DFT results

N-transfer step from adsorbed NH2N to the Mo(111) surface, NH2N* → NH2* + N* by harmonic transition-state theory on optB88-vdW//rev-vdW-DF2 (remark: the same calculation in rev-vdW-DF2 missed its lab check on barriers; a lower minimum than the products' lies just after the saddle) -> log10 of the site-normalized backward rate constant in s⁻¹ at unit coverages, 300 °C -7.7